Calculated properties

We ran MACE-MPA-0 (machine-learned potential) on Zr$_{2}$BiNaO$_{6}$ (Imm2) (remark: without LO-TO splitting) and found that its top optical phonon is 737 cm⁻¹.

When Rh$_{2}$Cr (P6$_{3}$/mmc) is calculated with LDA, the density of states within about 0.2 eV of the Fermi level is 0.783 states/eV per atom.

When Zr$_{2}$Ba$_{2}$AsP (Imma) is calculated with r2SCAN, the density is 4.746 g/cm³, the mean distance to the nearest neighbour is 2.943 Å, the lattice constant a is 6.026 Å, the lattice constant b is 6.026 Å, the lattice constant c is 21.70 Å and the mean distance from the Zr site to its 8 nearest neighbours is 2.891 Å.

We ran HSE06 on GaNiTa (F$\bar{4}$3m) (+2% (001) biaxial strain, out-of-plane dimension fixed) and found that its lowest optical phonon at the zone centre (negative if imaginary) is 186.2 cm⁻¹.